DFT (r2SCAN) run on ordered Cd₀.₂₅Zn₀.₇₅O [P3m1] finished: formation enthalpy = -1.5 eV atom⁻¹
r²SCAN+rVV10 run on In₅Bi₃ [I4/mcm] finished: atomic volume = 28 Å³ per atom
r²SCAN+rVV10 run on InAsSe [Pnma] finished: formation enthalpy = -0.4 eV atom⁻¹
DFT (r2SCAN) run on Ba2SnS4 [P21/c] finished: K0 = 35 GPa
r²SCAN, with a whole hole run on Cs₂N₂Cl [C2/m] (remark: may be 1 to 2 eV off in a magnet with no gap) finished: energy of the first absorption maximum at the nitrogen K edge in the full-core-hole (FCH) approximation = 399.3 eV, energy of the first inflection in the nitrogen K-edge XANES in the full core-hole (FCH) approximation = 398.9 eV, energy of the strongest N K-edge peak (full core hole) = 399.3 eV
DFT (r2SCAN) run on Ba₄PdO₆ [R3̄c] finished: largest eigenvalue of κ_lat (r2SCAN, phonon BTE, T = 300 K) = 3.27 W m⁻¹ K⁻¹
DFT (r2SCAN) run on MgSn₂O₅ [Cmcm] finished: largest eigenvalue of κ_lat (r2SCAN, phonon BTE, T = 300 K) = 11.81 W m⁻¹ K⁻¹
DFT (r2SCAN) run on Mo₂B₃ [Cmcm] finished: rms electron velocity at the Fermi level = 5.44 10⁵ m/s, a-axis plasma energy ħω_p = 6.01 eV, ħω_p,b = 3.97 eV, Drude plasma frequency for E ∥ c = 6.71 eV
DFT (r2SCAN) run on Gd₆WO₁₂ [R3̄] finished: atomic volume = 14 Å³ per atom
DFT (r2SCAN) run on TmMn6Sn6 [P6/mmm], (10-11) surface finished: vacuum work function = 4.4 eV
r²SCAN, without spin-orbit coupling, over all directions run on pyrochlore scandium digermanate finished: average electron effective mass = 2.39 m0
r²SCAN+rVV10, for the best-conducting or the mean polarisation run on InSb₂Te₄ [R3̄m], wavelength: 350, thickness: 10 (remark: above a zero of ε1 at 0.41 eV that is too damped to count) finished: first plasmon energy Ep (best-conducting or mean polarisation) = 15.70 eV
DFT (r2SCAN) run on BaRh₅As₃ [Cmcm] finished: minimum over directions of the r2SCAN phonon-limited resistivity ρ at 300 K = 83.27 micro-ohm cm
DFT (r2SCAN) run on SrCoSi [P4/nmm] finished: total magnetic moment per atom = 0.0 μ_B/atom
DFT (r2SCAN) run on InGaAsP [R3m] finished: G-modulus = 39 GPa, E-modulus = 97 GPa
r²SCAN with the gap of HSE06, with independent particles run on Rb₂Te₃O₇ [P1̄] finished: imaginary part of the film's refractive index at 193 nm = 0.96, real part of the film's complex refractive index at 193 nm = 2.15
DFT (r2SCAN) run on Zr3In [Pm-3m] finished: K0 = 100 GPa
r²SCAN+rVV10 run on In₃AsSe₂S [Pmn2₁], (010) facet finished: surface energy γ = 0.6 J/m²
DFT (r2SCAN) run on Mg2Cd3TeS4 [Cmc21], (010) surface finished: surface energy γ = 0.4 J/m²
DFT (r2SCAN) run on Ir₄Cu₂B₃ [Amm2] finished: total magnetic moment per atom = 0.0 μ_B/atom
r²SCAN+U run on BaMnO₂I [Cmcm] finished: K0 = 43 GPa
DFT (r2SCAN) run on Ni2MnAl [Fm-3m] finished: total magnetic moment per atom = 1.2 μ_B/atom
strained cells' stresses (r²SCAN+rVV10) run on ordered In₀.₈₇₅Al₀.₁₂₅P [F4̄3m] finished: longitudinal (P-wave) modulus fed into AMSET = 120 GPa
DFT (r2SCAN) run on BaSrCoN₂ [C2/m], (312̄) facet finished: surface energy γ = 0.6 J/m²